Task: estimate the r2SCAN result for Sc4GeSbSe2 (space group P2/m).
Answer: elastic stiffness constant C46 14.1 GPa